Nb2 O8 Sc1 Y1 [P2, No. 3] by DFT-PBEsol => a 5.007 angstrom, unit-cell edge length b 5.402 angstrom, c 5.153 angstrom, mass per unit volume 5.356 g/cm3, mean nearest-neighbour (NN) spacing 1.951 angstrom, conventional unit-cell parameter β 95.20 degrees
BiSb5Te9, sheet by LAK => ionization energy 5.14 eV
Ba2FeTaO6 [P4/mmm], -1% biaxial strain in the (001) plane by vdW-DF-cx (remark: not the ground state) => net magnetization 0.41 μ_B/atom
Sr2SnS4 [Ama2] by DFT (LDA) => theoretical energy gap 2.34 eV
LaNi2P2 [I4/mmm] by PET-MAD-S 1.6 (machine-learned potential) (remark: doubtful: it relaxed to a cell whose proportions differ from the given one's by over 8%; without LO-TO splitting) => ω_max(Γ) 317 1/cm
Fe1 Li2 O8 V3 [Cmc21, No. 36] by PBE+U => net magnetization 0.07 μ_B/atom
Al7 Co4 Rh1 [Pmmm, No. 47] by SevenNet-l3i5 (machine-learned potential) (remark: without LO-TO splitting) => ω_max(Γ) 424 1/cm
Gd2 In16 Pd4 Pt3 [Cmmm, No. 65] by PBE+U => E_form -0.48 eV per atom